- InAl3As4 (No. 215), hydrogen in an interstitial position, ordered phase of the alloy: DFT (r2SCAN) nearest-neighbour H–As distance, charge state +1 1.54 Å, nearest-neighbour H–Al distance, charge state -1 1.83 Å